Task: estimate the OFR2 result for CuAuZnGeS4 in I-4.
Answer: electron band mass 0.08 m0

Task: estimate the DFT (PBEsol) result for CsKLi2O2 in Cm.
Answer: electron band mass 0.45 m0

Q: What does DFT (PBEsol) give for MgMnSe2 in #8 (remark: not the ground state)?
A: The electron band mass is 4.07 m0.

Q: What does DFT (PBEsol) give for CaTaNO2 in #140?
A: The electron band mass is 0.34 m0.